Simulation summary

* CdCuGaS3 in Cm: HSE computed least direct gap 1.42 eV, computed band gap with spin-orbit coupling 1.41 eV
* A15 AuTi3: r²SCAN largest atomic moment 0.28 μB, magnetisation 0.00 T, size of the spin polarisation at Fermi level 0.00 %, lead of parallel spins over the best other order -4 meV per magnetic atom
* Ga2HgSe3 in Pmma: HSE computed band gap 0.87 eV
* C5NbTa2Ti2 in C2/m: r²SCAN density 9.41 g/cm³, energy above competing phases 2 meV/atom, cohesive energy 7.83 eV/atom, states at Fermi level 0.29 per eV per atom